Simulation summary

CrNbF<sub>6</sub> (chromium niobium fluoride) (I4/mmm), (110) surface plane, outermost layer a half layer of F, subsurface CrNbF<sub>4</sub>, from the bulk band edges by DFT-HSE06 => ionization potential 5.68 eV